ordered Ga0.25Al0.75P (#215), W_Ga defect, an ordered alloy | r2SCAN with HSE06 band edges (remark: a further charge may be stable) | lowest thermodynamically stable charge state -1 e
Ag(111) surface carrying 3.5 adsorbed sulfur atoms per nm², with no termination before adsorption, removal of one surface atom as Ag(g), 0.86 nm² cell | r2SCAN+rVV10 (remark: not checked against measurements; an upper bound) | lowest-energy removal cost among the sites examined, any ligands taken off the surface 3.35 eV
rearranged form of amorphous HfO2 with F, then modified (O replaced by 2 F: 1.7 per nm²), recoil ejection of HfF from the surface, kick along the outward normal to the group HfF as a whole, which has 5 Hf-O and 2 Hf-F bonds to the surface and whose Hf lies 3.35 Å below the highest atom, 1.19 nm² cell at 0 K | PBEsol on r2SCAN geometries (remark: not checked against measurements; a learned potential made the glass) | frozen-fragment dissociation energy for loss of neutral HfF 19.95 eV
the reaction Rh(cyclo[C(CHCH3)CHCHCHCH])(chd)* → Rh(chd)* + cyclo[C(CHCH3)CHCHCHCH]* on Rh(111), chd: 1,3-cyclohexadiene | harmonic transition-state theory on r2SCAN+rVV10//rev-vdW-DF2 (remark: the same calculation in rev-vdW-DF2 missed its lab check on barriers; the slab's lower magnetic state isn't used) | log10 k_b (s⁻¹ per site, unit coverages) at 300 °C 4.0
(Zn, Ti) co-doped layered hexagonal AlN with 8.33% Zn and 8.33% Ti on the cation sites, layers held flat, clamped to the wurtzite phase's (0001) plane at +2% biaxial strain, one quasi-random Al40Zn4Ti4N48 cell | DFT-LDA (remark: the same calculation in HSE06 missed its lab check) | calculated band gap E_g (counting any defect levels) 1.14 eV
interstitial F at the Σ9 (221)[1-10] symmetric tilt grain boundary in fluorite CoSi2, one solute atom per 1.27 nm² | r2SCAN meta-GGA (remark: not checked against measurements; the two sides sheared, so it depends on the coverage; the fracture surfaces are metastable) | change in ideal work of separation per segregant atom, Rice-Wang thermodynamic model, segregant remaining at its as-fractured site (negative if embrittling) -3.28 eV | change in work of separation per unit area (solute left in its as-cleaved position) -0.41 J m⁻² | free-surface segregation energy from its most stable form, which pushes one Co off its site into an interstice, in bulk CoSi2 (negative if bound) (solute left where the cleavage finds it) -3.65 eV
monoclinic-phase (001) HfO2 on top of a-SiO2, O atom (bonded to 1 H at 0.96 Å and 3 Hf at 2.18 to 2.25 Å; bonded to the added H; 5.9 Å into the monoclinic HfO2 from the interface) at interstitial H (charge +1; 5.6 Å into the monoclinic HfO2 from the interface) in a stack | HSE06 hybrid DFT (remark: one small model of the interface) | IAO-derived net atomic charge q(O) in the ground state -0.72 e
the reaction Nb(CH3)3Cl2* → Nb(CH3)3Cl* + Cl* on Si-terminated NbSi2(10-12) precovered with 9.8 H per nm², 1.53 nm² cell | optB88-vdW//rev-vdW-DF2 (remark: the same calculation in rev-vdW-DF2 missed its lab check on clean surfaces' barriers; the saddle has no imaginary mode on a rigid slab; the surface itself rearranges; the layer rearranges into a higher form than its reference, and a lower one may exist) | TS energy vs. gas-phase reactant -0.48 eV | TS energy shift, covered minus clean surface, gas-referenced 0.82 eV
SiH3N(CH3)2* → SiH2N(CH3)2* + H* elementary reaction on Si-terminated PtSi ((011) facet, axes b < a < c) with an F precoverage of 5.1 per nm², 1.58 nm² cell | RPBE//rev-vdW-DF2 (remark: the surface itself rearranges; the layer rearranges into a higher form than its reference, and a lower one may exist; any barrier to entering the layer is left out; DFT didn't follow the whole path) | TS energy vs. gas-phase reactant 1.11 eV
HfO2:Pr (Pca2₁, 6.25% cation-site substitution, 1.56% of O sites vacant for charge balance), stress-free, one quasi-random Hf30Pr2O63 cell, uniform polarization reversal with oxygen crossing the cation planes, through Pbcm | r2SCAN meta-GGA (remark: not checked against measurements) | energy barrier for polarization reversal 165.0 meV per formula unit | total energy change on polarization reversal with the dopant configuration frozen 5.6 meV per formula unit | c-axis spontaneous polarization, half the polarization change on switching 67.8 μC/cm2
amorphous InGaO_x (In/Ga = 1/2), Ga atom (neighbours O at 1.83, 1.83 and 1.91 Å; nearest metal Ga at 2.68 Å; 4.28 Å from the defect) with the most spin in its sphere at an O vacancy holding one H (charge 0; as H on metal; the missing O was bonded to 4 Ga; nearest metals Ga at 1.7 Å, Ga at 2.0 Å, Ga at 2.1 Å, Ga at 2.1 Å and Ga at 3.3 Å) | LAK on r2SCAN geometries (remark: a learned potential made the glass; this form is never the stable one in HSE06) | integrated s spin density within the atom's PAW sphere 0.083 electrons | p component of the local spin magnetization in the PAW sphere 0.099 electrons | l = 2 spin population in the atom's PAW augmentation sphere 0.017 electrons
C-type yttrium oxide, Sb_Y defect, in its lowest form at each charge | r2SCAN meta-GGA (remark: not checked against measurements) | lowest principal elastic dipole moment at charge 0 (positive sign: defect expands the lattice) 2.0 eV | intermediate principal elastic dipole component, charge 0 (sign convention: positive = expansive) 2.0 eV | maximum eigenvalue of the elastic dipole tensor P_ij for q = 0 (positive = expansive) 2.3 eV
the reaction SiH3OC(CH3)(CHC(CH3)(O))* → acac* + SiH3* on Ni/Si-terminated NiSi(010) (axes b < a < c), acac: acetylacetonate | harmonic transition-state theory on rev-vdW-DF2 (remark: this method missed its lab check on barriers; a lower, chelated state may have been missed) | log10 k_f(200 °C) in s⁻¹ 6.2 | log10 k_f(300 °C) in s⁻¹ 7.6 | log10 k_f(400 °C) in s⁻¹ 8.6
NiSi2 (nickel disilicide) (#225), vacancy-mediated La diffusion, on Si's site, paired with a vacancy of Si | PBEsol on r2SCAN geometries (remark: not checked against measurements; an upper bound; activation energies built on it missed their lab check) | 3D migration barrier 1.83 eV
aqueous [Ge(C6H5O)(OH)5]²⁻, octahedral, singlet, ligand bound by 1 phenolic O; ligand, in any protonation state: phenolate | ωB97M-V/SMD//B3LYP-D4 with no outer waters | intrinsic atomic orbital (IAO) charge of the Ge atom 1.63 e | intrinsic atomic orbital charge on the phenolate ligand -0.67 e | ⟨q_IAO⟩ of the OH ligands -0.59 e | q_IAO(most positive H) 0.372 e
Al(CH3)F* → Al(CH3)* + F* on the Al-terminated D0₂₃ ZrAl3(110) surface | rev-vdW-DF2 (remark: this method missed its lab check) | transition-state energy relative to the adsorbed reactant 0.44 eV
hexagonal La2O3(0001), originally bare, after O-to-Cl substitution of 7.5 O per nm² at 2 Cl per replaced O, 1.20 nm² cell | r2SCAN+rVV10 (remark: a rebuilt layer, which a real surface needn't reach) | ΔE_vac vs. the unmodified surface (referenced to the potential deep in the slab) 1.65 eV
diffusion of the Ta vacancy along the (0001) twin boundary in WC-type TaN | r2SCAN meta-GGA (remark: not checked against measurements) | migration barrier along [11-20] 3.79 eV | migration barrier along [-1100] 3.79 eV | migration barrier along the easiest direction, referenced to bulk 1.73 eV | migration barrier in the easiest direction minus the bulk's, plus the segregation energy 0.73 eV
clean (100) facet of TiN, ordered monolayer of the sulfonic acid C18H38O3S (R-SO3H → RSO3* + ½ H2, R = octadecyl), 3.2 molecules per nm², 2 per cell | rev-vdW-DF2 (remark: not checked against measurements) | energy change per molecule on reaction of the gas with the uncoated surface (negative if energy is released) -4.06 eV | monolayer formation energy per unit area from the uncoated surface and the gas (negative if favourable) -13.0 eV/nm² | bare-surface work function Φ_0 3.19 eV
reaction NH3* → NH2* + H* on Ru(10-15) precovered with 1.2 DMBD per nm², 1.69 nm² cell, dmbd: 2,3-dimethylbutadiene | rev-vdW-DF2 (remark: this method missed its lab check on clean surfaces' barriers) | transition-state energy relative to the adsorbed reactant 0.74 eV | E_TS − E(separately adsorbed products) 1.47 eV
Rh in place of one Si atom 1.5 Å below the Si-terminated IrSi(011) surface, axes b < a < c | BEEF-vdW on rescaled rev-vdW-DF2 geometries (remark: the same calculation in rev-vdW-DF2 missed its lab check on pure metals; a whole plane shifted sideways, so it may depend on the slab's size) | E_sub (Rh replacing Si, solid Rh and Si as references) 2.52 eV
amorphous InGaZnO_x (In/Ga/Zn molar ratio 1/1/2), O atom (bonded to 2 In, 1 Ga and 1 Zn; 3.57 Å from the defect) at interstitial H (charge -1; as H on metal; nearest metals Ga at 1.7 Å, Zn at 2.2 Å, In at 2.2 Å, Zn at 2.8 Å and In at 3.1 Å) | r2SCAN meta-GGA (remark: such values missed their lab check; a learned potential made the glass; usually not the lowest form at this charge) | ¹⁷O QCC (C_Q) 3.44 MHz | electric-field-gradient (EFG) asymmetry η 0.35
ligand-transfer intermediate in the gas-phase reaction WH3(O)Cl + BH3 → WH4(O) + BH2Cl, singlet, with both the old and the new bonds | ωB97X-D3(BJ) | entropy change from the isolated reactants at 298 K and 1 bar -152.9 J/(mol K) | d(W–B) of the additional bond between the reactants 2.36 Å | Mayer bond order (MBO) of the additional W–B bond linking the reactants 0.31 | sum of Hirshfeld atomic charges Σq over the fragment from reactant 1 0.07 e
zinc-blende GaAs (F-43m), Sn on Ga's site next to Zn on Ga's site, charge 0, atom: Zn with 4 As at 2.43 to 2.45 Å, part of the defect | r2SCAN meta-GGA | ground-state partial charge on zinc from Bader analysis 0.55 e
Al0.75Sc0.25N in the flat-layer P6_3/mmc-type hexagonal structure (planarity imposed), cation sites 6.25% occupied by Si and 2.08% vacant for charge neutrality, clamped to the wurtzite phase's (0001) plane at +2% biaxial strain, one quasi-random Al32Sc12Si3N48 cell | HSE06 on r2SCAN+rVV10 geometries (remark: not checked against measurements) | energy difference from the wurtzite film, E − E_film(wurtzite) 170.8 meV per formula unit
4H-silicon carbide, C_Si-B_Si, 4H polytype, charge 0, spin 1/2, on the quasi-cubic site of Si and the quasi-cubic site of Si, about C1 symmetry, nucleus: C with 1 C at 1.67 Å and 3 Si at 1.92 to 1.94 Å, 2.53 Å from the atom with the most spin | PBEsol on HSE06 geometries | isotropic ¹³C hyperfine coupling constant 43.3 MHz | anisotropic ¹³C HFC A_aniso (A∥ = A_iso + 2A_aniso) 5.94 MHz | integrated spin magnetization in the atom's Voronoi volume 0.058 electrons
gas-phase reaction (MeCp)Rh(1,3-chd) + PH3 → Rh(PH2)(1,3-chd) + MeCpH, MeCpH: 1-methylcyclopentadiene, chd: 1,3-cyclohexadiene | transition-state theory with Eckart tunneling on r2SCAN-D4//ωB97X-D3(BJ) (remark: the same calculation in ωB97M-V missed its lab check on rates) | decadic logarithm of the reaction rate constant in cm³ per molecule per second at 100 °C in the high-pressure limit -29.5 | decadic logarithm of the reaction rate constant in cm³ per molecule per second at 200 °C in the high-pressure limit -24.7 | decadic logarithm of the reaction rate constant in cm³ per molecule per second at 300 °C in the high-pressure limit -22.2 | decadic logarithm of the reaction rate constant in cm³ per molecule per second at 400 °C in the high-pressure limit -20.8
gas-phase dissociative ionization e⁻ + BCl2(SMe) → BCl2 + SMe⁺ (rearranged) + 2 e⁻ | PBE0-D3(BJ)//ωB97X-D3(BJ) (remark: not checked against measurements) | thermodynamic threshold (T = 0 K) 12.35 eV
sinoite (disilicon dinitride oxide), vanadium replacing Si, charge -2, spin 3/2, about C1 symmetry, nucleus: Si with 1 O at 1.63 Å and 3 N at 1.63 to 1.75 Å, 3.06 Å from the atom with the most spin | PBEsol on HSE06 geometries (remark: the isotropic part lacks core polarization) | isotropic HFCC of ²⁹Si -13.4 MHz | ²⁹Si anisotropic hyperfine parameter b (with A∥ = a + 2b) 0.54 MHz
diffusion of the Cu self-interstitial along the coincidence interface of Al-terminated θ-CuAl2(001) with N-terminated WC-type TaN(0001), matched at 3:15 surface cells, rotated by 15°, TaN strained by 0.1% and -3.7% | DFT (PBEsol) (remark: the same calculation in r2SCAN missed its lab check; an idealized interface) | segregation energy referenced to the identical defect in bulk CuAl2 (negative values favor segregation) -1.28 eV
carbon-doped InSb (F-43m) with a dopant concentration of 9.0×10²⁰ atoms/cm³ (6.25% of the antimony replaced), periodic array of neutral dopants, at the undoped r2SCAN+rVV10 lattice, no spin-orbit coupling | r2SCAN meta-GGA (remark: the same calculation in HSE06 missed its lab check) | optical (conductivity) effective mass of holes 0.425 m_0 | bare plasma frequency ω_p 1.71 eV
Zn substituting for Si at the coincidence interface of Si-terminated CoSi2(111) with β-Si3N4(0001), substituting for Si 2.3 Å from the interface plane, one solute atom per 0.49 nm², matched at 4:1 surface cells, rotated by 0°, Si3N4 strained by -1.2% and -1.2% | r2SCAN meta-GGA (remark: not checked against measurements; an idealized interface, with no sites tried inside the Si3N4; depends on the coverage, as the cell is narrow) | solute binding energy relative to a substitutional site in bulk CoSi2, negative if bound -0.34 eV